We ran hybrid DFT (HSE06) on MnPtSe$_{3}$S (space group Pm, #6) (spins up-up-down) and found that its largest spin moment on one atom is 3.659 μB.
When LiOsAs2O6 (space group R3) is calculated with AM05 (remark: doubtful: the smearing may have much effect on the result), the largest spin moment on one atom is 1.720 μB.
When LaFeSe$_{3}$ (space group Pnma, #62) (spins ferromagnetic) is calculated with hybrid DFT (HSE06), the largest spin moment on one atom is 3.762 μB.
We ran TM on CsTlVF$_{2}$Br$_{4}$ (space group I$\bar{4}$m2, #119) and found that its largest spin moment on one atom is 0.920 μB.
When KNiGaF$_{6}$ (space group P312, #149) (spins parallel) is calculated with DFT-PBEsol, the largest spin moment on one atom is 1.668 μB.
We ran DFT (r2SCAN) on Ba$_{2}$MnP$_{2}$O$_{8}$ (space group C2/m, #12) (+1.6% biaxial strain in the (001) plane) and found that its largest spin moment on one atom is 4.318 μB, its energy relative to the unstrained cell is 3.752 meV/atom and its mean in-plane stress, positive in tension is 2.216 GPa.
We ran MS-B86bl on Mg$_{4}$ZrTaFe$_{2}$Rh$_{8}$ (space group I4/mmm, #139) and found that its largest spin moment on one atom is 3.400 μB.
When CoAl$_{2}$SeO$_{8}$ (space group Cmmm, #65) (on the lattice of CoAl2TeO8) is calculated with HSEsol, the largest spin moment on one atom is 0.852 μB.